Calculated properties

- TiAu3Zn2 (P4/mmm): HSE06 electronic density of states near the Fermi level (within about 0.4 eV) 0.326 states/eV per atom, spin polarization near the Fermi level 8.34 %, largest single-site spin moment (m_max) 0.945 μB
- rocksalt indium monophosphide (Fm-3m), Cl_P defect, 1 of 16 replaced: r²SCAN electronic density of states near the Fermi level (within about 0.4 eV) 0.368 states/eV per atom
- TaCu3 (P4/mmm), neutral Cu vacancy (8-fold site), 32-atom cell: PBEsol electronic density of states near the Fermi level (within about 0.4 eV) 0.609 states/eV per atom
- Mg5PtZn4 (P4/mmm): r2SCAN+SOC (remark: doubtful) electronic density of states near the Fermi level (within about 0.4 eV) 0.252 states/eV per atom
- TaCoAl5 (P4/mmm), Vac_Ta (q = 0) defect, cell size N_atoms = 28: SCAN+rVV10 electronic density of states near the Fermi level (within about 0.4 eV) 0.378 states/eV per atom
- Zr6IrSb2 (P-62m), As_Sb defect, 25% As substitution: r²SCAN electronic density of states near the Fermi level (within about 0.4 eV) 0.732 states/eV per atom
- Ta4Nb2TiC7 (Cm): PBEsol electronic density of states near the Fermi level (within about 0.4 eV) 0.343 states/eV per atom
- SrLa2Ni9 (R-3m): HISS electronic density of states near the Fermi level (within about 0.4 eV) 0.304 states/eV per atom, spin polarization near the Fermi level 21.40 %, largest single-site spin moment (m_max) 0.698 μB
- TaNb7AsP7 (P2), Vac_Nb (q = 0) defect (site 3 of 5), cell size N_atoms = 32: rev-vdW-DF2 electronic density of states near the Fermi level (within about 0.4 eV) 0.441 states/eV per atom
- Ge15C (P1), neutral Ge vacancy (site 2 of 15), 32-atom cell: PBEsol electronic density of states near the Fermi level (within about 0.4 eV) 0.212 states/eV per atom
- Ti4C3O (Pm-3m): r²SCAN electronic density of states near the Fermi level (within about 0.4 eV) 0.318 states/eV per atom, G_Hill 197.9 GPa, Hill-averaged Young's modulus 474.3 GPa, ΔH_mix relative to TiC (Fm-3m) and TiO (Fm-3m) -111.1 meV per atom, Poisson's ratio (Voigt–Reuss–Hill average) 0.198, vL (polycrystal) 10.20 km/s
- Cs2PdAuO4 (Amm2): HSE06 electronic density of states near the Fermi level (within about 0.4 eV) 0.343 states/eV per atom
- Ir2Si (Pnma), Al_Si defect, 1 of 8 replaced: PBEsol electronic density of states near the Fermi level (within about 0.4 eV) 0.464 states/eV per atom
- AuAg6In2 (C2/m): PBEsol electronic density of states near the Fermi level (within about 0.4 eV) 0.268 states/eV per atom
- Ca2PdAu (P4/mmm): HSE12 electronic density of states near the Fermi level (within about 0.4 eV) 0.355 states/eV per atom
- Ba4SrGaAl5 (P-6m2): r²SCAN electronic density of states near the Fermi level (within about 0.4 eV) 0.621 states/eV per atom
- Sr2Ag3AlSn4 (P-4m2), Vac_Ag (q = 0) defect (5-fold site), cell size N_atoms = 30: r²SCAN electronic density of states near the Fermi level (within about 0.4 eV) 0.297 states/eV per atom
- Ba3Zn3Ga (P-1), Sr_Ba defect (7-fold site), 1 of 12 replaced: r2SCAN+SOC electronic density of states near the Fermi level (within about 0.4 eV) 0.777 states/eV per atom
- Au5Ag2 (C2/c): HISS electronic density of states near the Fermi level (within about 0.4 eV) 0.219 states/eV per atom
- Sc5RhAu4 (P4/mmm), Vac_Au (q = 0) defect (14-fold site), cell size N_atoms = 40: rMS-RPBEl electronic density of states near the Fermi level (within about 0.4 eV) 0.672 states/eV per atom
- FeCoNi (Imm2), Al_Ni defect, 1 of 9 replaced: PBEsol electronic density of states near the Fermi level (within about 0.4 eV) 1.136 states/eV per atom, spin polarization near the Fermi level -41.33 %, net spin magnetic moment per cell 40.43 μB, largest single-site spin moment (m_max) 2.495 μB
- YScAsSe (R3m): LDA electronic density of states near the Fermi level (within about 0.4 eV) 0.470 states/eV per atom
- Pt7PdGe3Si5 (Pm): r²SCAN electronic density of states near the Fermi level (within about 0.4 eV) 0.250 states/eV per atom
- Lu2Au2In (P4/mbm), Cd_Au defect, 1 of 12 replaced: HSE06 electronic density of states near the Fermi level (within about 0.4 eV) 0.460 states/eV per atom